Simulation summary

Crystal & Space group & System & Method & Theoretical electronic band gap [eV] & measured \\
\hline
monoclinic HgTeS2 & No. 12 & - & RS-DDH & 0.96 & - \\
tetragonal CaAuAs & No. 109 & - & mBEEF & 0.00 & - \\
Na2Al2Se3S & P1 & - & MN12-SX & 3.71 & - \\
orthorhombic La2InSn3Al4 & No. 38 & in the unit cell of La2InGa3Al4 & hybrid DFT (HSE06) & 0.00 & - \\
monoclinic GaB3Sb2As2 & No. 8 & +2% uniaxial deformation along [010] & hybrid DFT (HSE06) & 0.51 & - \\
monoclinic CdHg3O4 & No. 6 & - & HSEsol+SOC & 1.32 & - \\
6H-ZnS & - & - & SCAN+rVV10 & 2.73 & band gap = 3.84 eV (6H) \\
orthorhombic TaB & No. 63 & +0.8% isotropic strain within the (001) plane & TM & 0.00 & unstrained TaB (Cmcm): band gap = 0 eV (a metal, no gap) \\